Simulation summary

At the HSE06+D3(BJ) level, orthorhombic IF₃ in Cmc2₁ (remark: without LO-TO splitting) shows a highest zone-center phonon of 633 cm⁻¹.
According to DFT-PBEsol, Zn3InGaO6 in R3m (remark: without LO-TO splitting) has a highest zone-center phonon of 617 cm⁻¹.
According to rVV10, trigonal WVS₃Se in P3m1 (remark: without LO-TO splitting) has a highest zone-center phonon of 398 cm⁻¹.
At the MACE-MPA-0 (machine-learned potential) level, rhombohedral LaCu₂Si in R3̄m (remark: without LO-TO splitting) shows a highest zone-center phonon of 297 cm⁻¹.